chalcopyrite MgGeP₂ by r²SCAN → phononic thermal conductivity κ_ph parallel to the crystallographic a axis at 300 K from the BTE at the r2SCAN level 22.56 W/m-K, κ_ph(300 K) parallel to b from the Peierls–Boltzmann equation at the r²SCAN level 22.56 W/m-K, phonon thermal conductivity along the c axis at 300 K from r2SCAN Boltzmann transport calculations 25.80 W/m-K, MFP below which phonons contribute 50% of κ_lat at 300 K (r²SCAN, BTE) 194.6 nm, direction-averaged phonon thermal conductivity of the isotopically pure crystal at 300 K from the Boltzmann transport equation with r2SCAN 24.97 W/m-K, fractional four-phonon contribution to the inverse lifetime of heat-carrying phonons at 300 K from Boltzmann transport theory at the r2SCAN level 6.4 %
ScRbTe₂ (R3̄m) by r²SCAN → phononic thermal conductivity κ_ph parallel to the crystallographic a axis at 300 K from the BTE at the r2SCAN level 2.87 W/m-K, κ_ph(300 K) parallel to b from the Peierls–Boltzmann equation at the r²SCAN level 2.87 W/m-K, phonon thermal conductivity along the c axis at 300 K from r2SCAN Boltzmann transport calculations 2.22 W/m-K, MFP below which phonons contribute 50% of κ_lat at 300 K (r²SCAN, BTE) 11.8 nm, direction-averaged phonon thermal conductivity of the isotopically pure crystal at 300 K from the Boltzmann transport equation with r2SCAN 2.69 W/m-K, fractional four-phonon contribution to the inverse lifetime of heat-carrying phonons at 300 K from Boltzmann transport theory at the r2SCAN level 12.2 %
Ag2InGaSe4 (I-4) by r²SCAN → phononic thermal conductivity κ_ph parallel to the crystallographic a axis at 300 K from the BTE at the r2SCAN level 0.70 W/m-K, κ_ph(300 K) parallel to b from the Peierls–Boltzmann equation at the r²SCAN level 0.70 W/m-K, phonon thermal conductivity along the c axis at 300 K from r2SCAN Boltzmann transport calculations 0.64 W/m-K, MFP below which phonons contribute 50% of κ_lat at 300 K (r²SCAN, BTE) 15.8 nm, direction-averaged phonon thermal conductivity of the isotopically pure crystal at 300 K from the Boltzmann transport equation with r2SCAN 0.68 W/m-K, fractional four-phonon contribution to the inverse lifetime of heat-carrying phonons at 300 K from Boltzmann transport theory at the r2SCAN level 35.9 %
InAl2P3 (Cc) by r²SCAN → phononic thermal conductivity κ_ph parallel to the crystallographic a axis at 300 K from the BTE at the r2SCAN level 25.40 W/m-K, κ_ph(300 K) parallel to b from the Peierls–Boltzmann equation at the r²SCAN level 21.69 W/m-K, phonon thermal conductivity along the c axis at 300 K from r2SCAN Boltzmann transport calculations 26.18 W/m-K, MFP below which phonons contribute 50% of κ_lat at 300 K (r²SCAN, BTE) 541.6 nm, direction-averaged phonon thermal conductivity of the isotopically pure crystal at 300 K from the Boltzmann transport equation with r2SCAN 24.44 W/m-K, fractional four-phonon contribution to the inverse lifetime of heat-carrying phonons at 300 K from Boltzmann transport theory at the r2SCAN level 5.7 %
10H-ZnS by r²SCAN → phononic thermal conductivity κ_ph parallel to the crystallographic a axis at 300 K from the BTE at the r2SCAN level 30.48 W/m-K, κ_ph(300 K) parallel to b from the Peierls–Boltzmann equation at the r²SCAN level 30.48 W/m-K, phonon thermal conductivity along the c axis at 300 K from r2SCAN Boltzmann transport calculations 22.71 W/m-K, MFP below which phonons contribute 50% of κ_lat at 300 K (r²SCAN, BTE) 313.5 nm, direction-averaged phonon thermal conductivity of the isotopically pure crystal at 300 K from the Boltzmann transport equation with r2SCAN 30.58 W/m-K, fractional four-phonon contribution to the inverse lifetime of heat-carrying phonons at 300 K from Boltzmann transport theory at the r2SCAN level 17.4 %; vs expt.: ZnS (phase not stated): thermal conductivity = 27 W/(m K) (polycrystal, CVD, multispectral grade); ZnS (wurtzite, P63mc): thermal conductivity = 27 W/(m K) (in the basal plane)
NbGa₃Sr₃Si₂O₁₄ (P321) by r²SCAN → phononic thermal conductivity κ_ph parallel to the crystallographic a axis at 300 K from the BTE at the r2SCAN level 1.59 W/m-K, κ_ph(300 K) parallel to b from the Peierls–Boltzmann equation at the r²SCAN level 1.59 W/m-K, phonon thermal conductivity along the c axis at 300 K from r2SCAN Boltzmann transport calculations 2.51 W/m-K, MFP below which phonons contribute 50% of κ_lat at 300 K (r²SCAN, BTE) 13.6 nm, direction-averaged phonon thermal conductivity of the isotopically pure crystal at 300 K from the Boltzmann transport equation with r2SCAN 1.91 W/m-K, fractional four-phonon contribution to the inverse lifetime of heat-carrying phonons at 300 K from Boltzmann transport theory at the r2SCAN level 13.8 %
Mg2GeO4 (Fd-3m) by r²SCAN → phononic thermal conductivity κ_ph parallel to the crystallographic a axis at 300 K from the BTE at the r2SCAN level 34.30 W/m-K, κ_ph(300 K) parallel to b from the Peierls–Boltzmann equation at the r²SCAN level 34.30 W/m-K, phonon thermal conductivity along the c axis at 300 K from r2SCAN Boltzmann transport calculations 34.30 W/m-K, MFP below which phonons contribute 50% of κ_lat at 300 K (r²SCAN, BTE) 116.7 nm, direction-averaged phonon thermal conductivity of the isotopically pure crystal at 300 K from the Boltzmann transport equation with r2SCAN 35.82 W/m-K, fractional four-phonon contribution to the inverse lifetime of heat-carrying phonons at 300 K from Boltzmann transport theory at the r2SCAN level 2.4 %
Th₃CeO₈ (R3̄m) by r²SCAN → phononic thermal conductivity κ_ph parallel to the crystallographic a axis at 300 K from the BTE at the r2SCAN level 10.45 W/m-K, κ_ph(300 K) parallel to b from the Peierls–Boltzmann equation at the r²SCAN level 10.45 W/m-K, phonon thermal conductivity along the c axis at 300 K from r2SCAN Boltzmann transport calculations 9.32 W/m-K, MFP below which phonons contribute 50% of κ_lat at 300 K (r²SCAN, BTE) 22.7 nm, direction-averaged phonon thermal conductivity of the isotopically pure crystal at 300 K from the Boltzmann transport equation with r2SCAN 10.08 W/m-K, fractional four-phonon contribution to the inverse lifetime of heat-carrying phonons at 300 K from Boltzmann transport theory at the r2SCAN level 3.8 %
Pb₂P₂Se₆ (P2₁/c) by r2SCAN+rVV10 → phononic thermal conductivity κ_ph parallel to the crystallographic a axis at 300 K from the BTE at the r2SCAN level 0.38 W/m-K, κ_ph(300 K) parallel to b from the Peierls–Boltzmann equation at the r²SCAN level 0.35 W/m-K, phonon thermal conductivity along the c axis at 300 K from r2SCAN Boltzmann transport calculations 0.41 W/m-K, MFP below which phonons contribute 50% of κ_lat at 300 K (r²SCAN, BTE) 13.6 nm, direction-averaged phonon thermal conductivity of the isotopically pure crystal at 300 K from the Boltzmann transport equation with r2SCAN 0.37 W/m-K, fractional four-phonon contribution to the inverse lifetime of heat-carrying phonons at 300 K from Boltzmann transport theory at the r2SCAN level 28.5 %
Ca₂GeO₄ (Pnma) by r²SCAN → phononic thermal conductivity κ_ph parallel to the crystallographic a axis at 300 K from the BTE at the r2SCAN level 5.14 W/m-K, κ_ph(300 K) parallel to b from the Peierls–Boltzmann equation at the r²SCAN level 7.97 W/m-K, phonon thermal conductivity along the c axis at 300 K from r2SCAN Boltzmann transport calculations 8.07 W/m-K, MFP below which phonons contribute 50% of κ_lat at 300 K (r²SCAN, BTE) 48.4 nm, direction-averaged phonon thermal conductivity of the isotopically pure crystal at 300 K from the Boltzmann transport equation with r2SCAN 7.18 W/m-K, fractional four-phonon contribution to the inverse lifetime of heat-carrying phonons at 300 K from Boltzmann transport theory at the r2SCAN level 3.2 %; vs expt.: Ca2GeO4 (cunyite, Pnma): thermal conductivity = 0.03 W/(cm K) (298 K, Cr4+-doped laser crystal)
Y3ScS6 (R-3) by r2SCAN+rVV10 → phononic thermal conductivity κ_ph parallel to the crystallographic a axis at 300 K from the BTE at the r2SCAN level 5.42 W/m-K, κ_ph(300 K) parallel to b from the Peierls–Boltzmann equation at the r²SCAN level 5.42 W/m-K, phonon thermal conductivity along the c axis at 300 K from r2SCAN Boltzmann transport calculations 4.46 W/m-K, MFP below which phonons contribute 50% of κ_lat at 300 K (r²SCAN, BTE) 93.7 nm, direction-averaged phonon thermal conductivity of the isotopically pure crystal at 300 K from the Boltzmann transport equation with r2SCAN 5.11 W/m-K, fractional four-phonon contribution to the inverse lifetime of heat-carrying phonons at 300 K from Boltzmann transport theory at the r2SCAN level 4.4 %
MgGeB₂O₆ (R3̄) by r²SCAN → phononic thermal conductivity κ_ph parallel to the crystallographic a axis at 300 K from the BTE at the r2SCAN level 22.30 W/m-K, κ_ph(300 K) parallel to b from the Peierls–Boltzmann equation at the r²SCAN level 22.30 W/m-K, phonon thermal conductivity along the c axis at 300 K from r2SCAN Boltzmann transport calculations 13.15 W/m-K, MFP below which phonons contribute 50% of κ_lat at 300 K (r²SCAN, BTE) 40.8 nm, direction-averaged phonon thermal conductivity of the isotopically pure crystal at 300 K from the Boltzmann transport equation with r2SCAN 20.24 W/m-K, fractional four-phonon contribution to the inverse lifetime of heat-carrying phonons at 300 K from Boltzmann transport theory at the r2SCAN level 2.9 %
Mg₂Si₂As₃P (C2) by r²SCAN → phononic thermal conductivity κ_ph parallel to the crystallographic a axis at 300 K from the BTE at the r2SCAN level 18.01 W/m-K, κ_ph(300 K) parallel to b from the Peierls–Boltzmann equation at the r²SCAN level 17.03 W/m-K, phonon thermal conductivity along the c axis at 300 K from r2SCAN Boltzmann transport calculations 17.70 W/m-K, MFP below which phonons contribute 50% of κ_lat at 300 K (r²SCAN, BTE) 219.7 nm, direction-averaged phonon thermal conductivity of the isotopically pure crystal at 300 K from the Boltzmann transport equation with r2SCAN 17.84 W/m-K, fractional four-phonon contribution to the inverse lifetime of heat-carrying phonons at 300 K from Boltzmann transport theory at the r2SCAN level 8.0 %
Li2MgGeTe4 (I-4) by r2SCAN+rVV10 → phononic thermal conductivity κ_ph parallel to the crystallographic a axis at 300 K from the BTE at the r2SCAN level 2.72 W/m-K, κ_ph(300 K) parallel to b from the Peierls–Boltzmann equation at the r²SCAN level 2.72 W/m-K, phonon thermal conductivity along the c axis at 300 K from r2SCAN Boltzmann transport calculations 3.01 W/m-K, MFP below which phonons contribute 50% of κ_lat at 300 K (r²SCAN, BTE) 51.2 nm, direction-averaged phonon thermal conductivity of the isotopically pure crystal at 300 K from the Boltzmann transport equation with r2SCAN 2.87 W/m-K, fractional four-phonon contribution to the inverse lifetime of heat-carrying phonons at 300 K from Boltzmann transport theory at the r2SCAN level 17.4 %
PbY₂Te (I4₁/amd) by r2SCAN+rVV10 (remark: without scattering by electrons; metallic, and in good metals electrons carry most of the heat; the lattice part leaves out scattering by electrons, so may be too high) → phononic thermal conductivity κ_ph parallel to the crystallographic a axis at 300 K from the BTE at the r2SCAN level 18.68 W/m-K, κ_ph(300 K) parallel to b from the Peierls–Boltzmann equation at the r²SCAN level 18.68 W/m-K, phonon thermal conductivity along the c axis at 300 K from r2SCAN Boltzmann transport calculations 9.45 W/m-K, direction-averaged phonon thermal conductivity of the isotopically pure crystal at 300 K from the Boltzmann transport equation with r2SCAN 15.93 W/m-K, largest principal value of the r2SCAN BTE lattice thermal conductivity tensor at 300 K 18.68 W/m-K
Zn₂GeSiAs₄ (I4̄) by r²SCAN → phononic thermal conductivity κ_ph parallel to the crystallographic a axis at 300 K from the BTE at the r2SCAN level 19.43 W/m-K, κ_ph(300 K) parallel to b from the Peierls–Boltzmann equation at the r²SCAN level 19.43 W/m-K, phonon thermal conductivity along the c axis at 300 K from r2SCAN Boltzmann transport calculations 19.12 W/m-K, MFP below which phonons contribute 50% of κ_lat at 300 K (r²SCAN, BTE) 244.4 nm, direction-averaged phonon thermal conductivity of the isotopically pure crystal at 300 K from the Boltzmann transport equation with r2SCAN 20.02 W/m-K, fractional four-phonon contribution to the inverse lifetime of heat-carrying phonons at 300 K from Boltzmann transport theory at the r2SCAN level 9.0 %